First-principles data

* LaY2InO (space group P4/mmm): HISS average DOS within approximately ±0.4 eV of the Fermi level 0.580 states/eV per atom
* PdCuSr2 (space group No. 8): OFR2 average DOS within approximately ±0.4 eV of the Fermi level 0.578 states/eV per atom
* Sr2PtZn (space group Amm2), Ga substituting for Zn, 1 in 6: DFT (PBEsol) average DOS within approximately ±0.4 eV of the Fermi level 0.568 states/eV per atom
* ReMoS3Te (space group No. 6): rVV10 average DOS within approximately ±0.4 eV of the Fermi level 0.620 states/eV per atom
* Hf8C3N4 (space group No. 12), C-site B (site 1 of 2), site fraction 1/6: DFT (r2SCAN) average DOS within approximately ±0.4 eV of the Fermi level 0.216 states/eV per atom
* Ni4Pd3Fe (space group No. 139): SOGGA average DOS within approximately ±0.4 eV of the Fermi level 1.112 states/eV per atom, spin polarization ratio near the Fermi energy -50.61 %, highest spin moment of any atom 3.017 μ_B
* ZrIr3B4 (space group P63/m), Hf substituting for Zr, 16.7% Hf: r2SCAN+SOC average DOS within approximately ±0.4 eV of the Fermi level 0.275 states/eV per atom
* Al3InB4As8 (space group No. 8), neutral antisite As on the B sublattice (site 2 of 4), 48-atom supercell: DFT (PBEsol) average DOS within approximately ±0.4 eV of the Fermi level 0.143 states/eV per atom
* CoWGe2Si2 (space group No. 123), neutral vacancy on the Ge sublattice, 24-atom supercell: r2SCAN+SOC average DOS within approximately ±0.4 eV of the Fermi level 0.278 states/eV per atom
* CoSnGe (space group No. 216): DFT (r2SCAN) average DOS within approximately ±0.4 eV of the Fermi level 0.564 states/eV per atom
* CoMnSb (space group No. 225), Sb-site Pb (site 1 of 2), site fraction 1/8: hybrid DFT (HSE06) average DOS within approximately ±0.4 eV of the Fermi level 0.415 states/eV per atom, spin polarization ratio near the Fermi energy -10.77 %, total spin moment per cell 41.98 μ_B, highest spin moment of any atom 4.375 μ_B
* CaCoTeO6 (space group P312): v2-sregTM average DOS within approximately ±0.4 eV of the Fermi level 0.397 states/eV per atom, spin polarization ratio near the Fermi energy -82.27 %, highest spin moment of any atom 0.643 μ_B
* V2WRh (space group P4/mmm), Co substituting for Rh, 1 in 8: DFT (PBEsol) average DOS within approximately ±0.4 eV of the Fermi level 1.038 states/eV per atom, spin polarization ratio near the Fermi energy 1.28 %, total spin moment per cell 1.545 μ_B, highest spin moment of any atom 1.196 μ_B
* Mg17Ba2 (space group No. 166), neutral vacancy on the Mg sublattice (10-fold site), 38-atom supercell: r2SCAN+SOC average DOS within approximately ±0.4 eV of the Fermi level 0.512 states/eV per atom
* IrRb2F6 (space group No. 225), neutral vacancy on the Rb sublattice, 36-atom supercell: DFT (r2SCAN) (remark: doubtful: the average over energy may be far from the value at the Fermi level itself, and can even change the other way) average DOS within approximately ±0.4 eV of the Fermi level 0.485 states/eV per atom, spin polarization ratio near the Fermi energy -96.75 %
* AgBa2B2O6 (space group No. 12): HLE17 average DOS within approximately ±0.4 eV of the Fermi level 0.135 states/eV per atom